Calculations on the gas-phase reaction Al(iPr-amd)I2 → AlHI2 + CH3CH(CH3)NC(CH3)NC(CH3)CH3 (iPr-amd: N,N'-diisopropylacetamidinate) with optB88-vdW//PBE0-D3(BJ) (remark: not checked against measurements) yield a ΔrH(298 K) of 290.2 kJ mol⁻¹. With PBE0-D3(BJ), we obtain for the gas-phase reaction AlMe2(iBu) → AlHMe2 + Me2C=CH2 (remark: not checked against measurements) a ΔH_rxn at 298 K of 112.6 kJ mol⁻¹ and a reaction entropy at 298 K and 1 bar of 158 J/(mol K). With ωB97M-V//ωB97X-D3(BJ), we obtain for the gas-phase abstraction Nb((CH3)3CN)(N(CH3)2)3 + H → Nb(CH3C(CH2)(CH3)N)(N(CH3)2)3 + H2 (remark: this method missed its lab check on transition metals' reaction enthalpies) a ΔrH(298 K) of 3.0 kJ mol⁻¹, a reaction Gibbs energy ΔrG at 100 °C and 1 bar of -12.9 kJ mol⁻¹, a reaction Gibbs energy ΔrG at 200 °C and 1 bar of -17.2 kJ mol⁻¹, a reaction Gibbs energy ΔrG at 300 °C and 1 bar of -21.5 kJ mol⁻¹ and a reaction Gibbs energy ΔrG at 400 °C and 1 bar of -25.9 kJ mol⁻¹. Calculations on the gas-phase oxidative addition of NH₃ to RhCl(CO) to form RhH(NH₂)Cl(CO) with CCSD(T)//ωB97X-D3(BJ) (remark: the same calculation in ωB97M-V missed its lab check on transition metals' reaction enthalpies) yield a ΔrH(298 K) of -40.5 kJ mol⁻¹. With r²SCAN-D4//PBE0-D3(BJ), we obtain for the gas-phase reaction Ir(C5Me5)(C2H4)2 + H2 → IrH(C2H4)2 + C5Me5H (remark: not checked against measurements) a ΔH_rxn at 298 K of 191.5 kJ mol⁻¹. Calculations on the gas-phase reaction InH2(NCO) → InH + HNCO with PBE0-D3(BJ) (remark: not checked against measurements) yield a ΔH_rxn at 298 K of 76.4 kJ mol⁻¹ and a reaction entropy at 298 K and 1 bar of 124 J/(mol K). With PBE0-D3(BJ)//ωB97X-D3(BJ), we obtain for the gas-phase oxidative addition of NH₃ to Ir(CH₂CHCH₂)(CO)₂ to form IrH(CH₂CHCH₂)(NH₂)(CO)₂ (remark: the same calculation in ωB97M-V missed its lab check on transition metals' reaction enthalpies; a species has a lower, rearranged form) a ΔrH(298 K) of 46.6 kJ mol⁻¹. Calculations on the gas-phase reaction CH3C(O)CHCO → OCCHCO + CH3 with rev-vdW-DF2//PBE0-D3(BJ) (remark: not checked against measurements) yield a ΔrH(298 K) of 331.2 kJ mol⁻¹. With ωB97M-V//PBE0-D3(BJ), we obtain for the gas-phase reaction Sn(NEtMe)4 + NH3 → Sn(NH2)(NEtMe)3 + HNEtMe (remark: not checked against measurements) a ΔH_rxn at 298 K of -0.8 kJ mol⁻¹, a G(products) − G(reactants) at 298 K and 1 bar of -12 kJ mol⁻¹, a G(products) − G(reactants) at 500 K and 1 bar of -22 kJ mol⁻¹ and a G(products) − G(reactants) at 700 K and 1 bar of -32 kJ mol⁻¹. With RPBE//PBE0-D3(BJ), we obtain for the gas-phase reaction SiI3N(C(CH3)(NCH(CH3)2))(CH(CH3)2) → SiI3NHCH(CH3)2 + CH3CH(CH3)NCCH2 (remark: not checked against measurements) a ΔrH(298 K) of 59.1 kJ mol⁻¹. With CCSD(T)//PBE0-D3(BJ), we obtain for the gas-phase reaction PH2(OH) → PH + H2O (remark: not checked against measurements) a ΔH_rxn at 298 K of 191.8 kJ mol⁻¹. Calculations on the gas-phase ligand exchange Ti(N(CH3)2)3Cp + BH3 → TiH(N(CH3)2)2Cp + BH2N(CH3)2 with PW6B95-D3(BJ)//ωB97X-D3(BJ) (remark: not checked against measurements) yield a ΔrH(298 K) of -97.5 kJ mol⁻¹. With r²SCAN-D4//ωB97X-D3(BJ), we obtain for the gas-phase oxidative addition of Si₂H₆ to [Ir(acac)(cod)] to give [Ir(SiH₃)₂(acac)(cod)] (acac: acetylacetonate, cod: 1,5-cyclooctadiene) (remark: the same calculation in ωB97M-V missed its lab check on transition metals' reaction enthalpies) a ΔrH(298 K) of -73.4 kJ mol⁻¹. With PBE0-D3(BJ)//ωB97X-D3(BJ), we obtain for the ligand-exchange pathway from WCl₆ + SiH₂Cl₂ to WHCl₅ + SiHCl₃ in the gas phase (remark: not checked against measurements) a ΔrH(298 K) of -10.1 kJ mol⁻¹. With PW6B95-D3(BJ)//ωB97X-D3(BJ), we obtain for the gas-phase abstraction Mo(N(CH3)2)4 + H → Mo(CH3NCH2)(N(CH3)2)3 + H2 (remark: the same calculation in ωB97M-V missed its lab check on transition metals' reaction enthalpies) a ΔrH(298 K) of -143.4 kJ mol⁻¹. Calculations on the ligand-exchange pathway from Al(C₂H₅)₃ + AlH₃ to AlH(C₂H₅)₂ + AlH₂(C₂H₅) in the gas phase with r²SCAN-D4//ωB97X-D3(BJ) (remark: not checked against measurements) yield a ΔrH(298 K) of -0.5 kJ mol⁻¹. With PBE0-D3(BJ)//ωB97X-D3(BJ), we obtain for the abstraction reaction BCl₃ + H → BCl₂ + HCl in the gas phase a ΔrH(298 K) of 67.5 kJ mol⁻¹. With PW6B95-D3(BJ)//ωB97X-D3(BJ), we obtain for the gas-phase addition pathway from RuO₄ + CH₃OH to RuO₃(CH₃O)(OH) (remark: not checked against measurements; a species has a lower, rearranged form) a ΔrH(298 K) of 83.4 kJ mol⁻¹. Calculations on the gas-phase reaction SiH3(NMe2) + NH3 → SiH2(NH2)(NMe2) + H2 with CCSD(T)//PBE0-D3(BJ) yield a ΔH_rxn at 298 K of -54.8 kJ mol⁻¹. Calculations on the ligand-exchange pathway from ReCl₅ + Si₂H₆ to ReHCl₄ + SiH₃SiH₂Cl in the gas phase with PBE0-D3(BJ)//ωB97X-D3(BJ) (remark: not checked against measurements; strong spin-orbit coupling is left out) yield a ΔrH(298 K) of -22.6 kJ mol⁻¹. Calculations on the gas-phase reaction cyclo[CH(SiH3)CHCHCHCH] → CpH + SiH2 with ωB97M(2)//PBE0-D3(BJ) (remark: not checked against measurements) yield a ΔrH(298 K) of 245.1 kJ mol⁻¹. Calculations on the gas-phase reaction Al(CH3CH(CH2)CH3)2Cp → Al(CH3CH(CH2)CH3)(CH3CHCH2)Cp + CH3 with optB88-vdW//PBE0-D3(BJ) (remark: not checked against measurements) yield a ΔrH(298 K) of 303.8 kJ mol⁻¹. Calculations on the gas-phase reaction CoCp2 → CoCp + Cp with ωB97M(2)//PBE0-D3(BJ) (remark: not checked against measurements; far from the other functionals; a ground state's spin is unsure) yield a ΔrH(298 K) of 456.7 kJ mol⁻¹. With PBE0-D3(BJ), we obtain for the gas-phase reaction Al(N(CH3)2)2(CH3O) → Al(N(CH3)2)2 + CH3O (remark: not checked against measurements) a ΔrH(298 K) of 448.0 kJ mol⁻¹ and a reaction entropy at 298 K and 1 bar of 164 J/(mol K).